Compound; Space group; System; Theory; Calculated bandgap energy [eV]; experimental value
W₂Nb₂S₄Te₃Se; No. 6; -; HSE06; 0.0; -
PtCdAg₂; No. 187; -; HSE06; 0.0; -
LuTiSbO₆; No. 149; same cell size and shape as LuHfSbO₆; vdW-DF2; 2.0; -
LiInTe₂ (lithium indium telluride); No. 164; under 6 GPa pressure; r2SCAN; 0.4; LiInTe2 (chalcopyrite, I-42d) at ambient pressure: band gap = 1.46 eV
CaAl₂O₄ (monocalcium aluminate); No. 11; under biaxial strain of -0.8% in the (001) plane; HSE06; 6.9; -
NaAlAsH; No. 186; +2% uniaxial strain parallel to [11-20]; evGW@r2SCAN; 3.3; -
MgCdSSe; No. 156; under biaxial strain of -0.5% in the (0001) plane; HSE06; 2.4; -
MgHgZnSe₃; No. 156; -; SCAN; 0.7; -